Calculated properties

| Formula | Symmetry | Method | Electron effective mass [electron masses] |
|---|---|---|---|
| Ca₃STe₂ | P3̄m1 | AM05 | 0.37 |